First-principles data

silver fluoride (space group P63/mmc) by r²SCAN => computed smallest direct gap 0.717 eV [expt.: AgF (Fm-3m): smallest direct gap 4.63 eV (single crystal, direct transition at zone centre)]
Ga2BN2P (space group Imm2), +2% uniaxial strain along [001] by HSEsol => computed smallest direct gap 2.235 eV
intermetallic SrCaAu2Zn2 (space group P-3m1) by PBEsol => enthalpy of formation -0.56 eV per atom
intermetallic TiPdNiIn (space group F-43m) by r²SCAN => enthalpy of formation -0.46 eV per atom